Computed values

[PET-OMAD-S (machine-learned potential)] ordered Cs1.5Rb0.5NaSb (P3m1): bulk modulus B_0 = 12 GPa
[r²SCAN] BaPtTe (P63/mmc): volume = 29.2 Å3/atom
[HSE06+D3] Hf2SSe5Zr (Cm), (001) in-plane biaxial strain of -2%: lattice parameter along the a axis = 6.327 Å, unit cell dimension b = 10.95 Å, c-axis lattice parameter = 6.337 Å, density ρ = 6.619 g cm⁻³, average nearest-neighbor distance = 2.588 Å, shortest Hf–X distance (X in the first shell) = 2.513 Å
[r²SCAN] CN3Zr4 (R-3m), at 6 GPa: lowest zone-center optical phonon frequency (negative if imaginary) = 127.9 1/cm
[HSE06] Hf2RhZr3 (R-3m) (remark: doubtful: it includes the strain energy of another functional's geometry): ΔE_f = -0.25 eV/atom
[r²SCAN] CsF4O2OsRb (Cm), +3% equibiaxial strain in (001), other strain components zero: static ε_r = 10.5
[AM05] AlMnNiRu (F-43m): net spin moment = 0.99 μB/atom
[PET-OMat-S+D3(BJ) (machine-learned potential)] Ag2HgGeTe4 (I-42m), +0.5% biaxial strain in the (100) plane: lowest zone-center optical phonon frequency (negative if imaginary) = 15.72 1/cm